{"formula": "orthorhombic (Pca2_1) Hf0.5Zr0.5O2(001) ferroelectric capacitor with W(110) electrodes at zero bias", "case": "8-cation-layer film, cation-ordered, strained bcc W electrodes matching the film, abrupt single domain, cubic fluorite taken as zero polarization, P pointing from bottom interface to top, one O added between cation planes 2 and 3 from the bottom, 1 per 79 Å², charge-neutral cell, counting starts at the interface P points away from", "xc": "r2SCAN+rVV10", "remark": "not checked against measurements; the added atom left the layer that it was put in", "out-of-plane polar cation-anion offset in cation plane 2 [Å]": 0.29, "out-of-plane polar cation-anion offset in cation plane 3 [Å]": 0.25, "out-of-plane polar cation-anion offset in cation plane 4 [Å]": 0.27, "out-of-plane polar cation-anion offset in cation plane 5 [Å]": 0.27, "out-of-plane polar cation-anion offset in cation plane 6 [Å]": 0.27, "out-of-plane polar cation-anion offset in cation plane 7 [Å]": 0.28}
{"formula": "short-circuited IrO2(100)/Pca2_1-HfO2(001)/IrO2(100) heterostructure with each electrode terminated by its O plane", "case": "8 cation planes thick, rutile IrO2 strained to fit the film, abrupt single-domain model, polarization counted from cubic fluorite, polarized from bottom to top, with one O moved from the film's outermost layer into the electrode at the bottom interface, one per 79 Å², neutral cell, planes counted from the interface that the polarization points away from", "xc": "r2SCAN+rVV10", "remark": "not checked against measurements; the electrode is strained by up to 5.1%; the film became distorted at an interface", "out-of-plane polar cation-anion offset in cation plane 2 [Å]": 0.12, "out-of-plane polar cation-anion offset in cation plane 3 [Å]": 0.20, "out-of-plane polar cation-anion offset in cation plane 4 [Å]": 0.21, "out-of-plane polar cation-anion offset in cation plane 5 [Å]": 0.21, "out-of-plane polar cation-anion offset in cation plane 6 [Å]": 0.20, "out-of-plane polar cation-anion offset in cation plane 7 [Å]": 0.20}
{"formula": "short-circuited TiN(111)/Pca2_1-Hf0.5Zr0.5O2(001)/TiN(111) heterostructure with each electrode terminated by its Ti plane", "case": "8 cation planes thick, ordered alloy, rock-salt TiN strained to fit the film, abrupt single-domain model, polarization counted from cubic fluorite, with Mo in place of the metal of the electrode's first plane at its top interface, polarized away from the top interface, planes counted from the interface that the polarization points away from", "xc": "r2SCAN+rVV10", "remark": "not checked against measurements; the film became distorted at an interface", "out-of-plane polar cation-anion offset in cation plane 2 [Å]": 0.23, "out-of-plane polar cation-anion offset in cation plane 3 [Å]": 0.24, "out-of-plane polar cation-anion offset in cation plane 4 [Å]": 0.24, "out-of-plane polar cation-anion offset in cation plane 5 [Å]": 0.24, "out-of-plane polar cation-anion offset in cation plane 6 [Å]": 0.24, "out-of-plane polar cation-anion offset in cation plane 7 [Å]": 0.16}
{"formula": "a shorted capacitor of polar (Pca21) Hf0.5Zr0.5O2 (111) between Pt(111) electrodes", "case": "6 cation planes thick, ordered alloy, fcc Pt strained to fit the film, abrupt single-domain model, polarization counted from cubic fluorite, with Al in place of all the outermost cations and 1/2 O removed for each outermost cation at its top interface, polarized away from the top interface, planes counted from the interface that the polarization points away from", "xc": "r2SCAN+rVV10", "remark": "not checked against measurements; an electrode reconstructed", "out-of-plane polar cation-anion offset in cation plane 2 [Å]": 0.16, "out-of-plane polar cation-anion offset in cation plane 3 [Å]": 0.17, "out-of-plane polar cation-anion offset in cation plane 4 [Å]": 0.17, "out-of-plane polar cation-anion offset in cation plane 5 [Å]": 0.16, "out-of-plane polar cation-anion offset in cation plane 6 [Å]": 0.23}